Zr2Co2Cu (P4/mbm), (100) surface, 13.2 Å film
functional: r2SCAN meta-GGA
mean distance to the nearest neighbour: 2.521 Å
distance between the film's outermost nuclei: 12.22 Å
shortest distance between two atoms: 2.463 Å

ScAu5 (P-62m), (10-10) facet, 4.3 Å thick layer
functional: r2SCAN meta-GGA
mean distance to the nearest neighbour: 2.815 Å
distance between the film's outermost nuclei: 2.968 Å
shortest distance between two atoms: 2.788 Å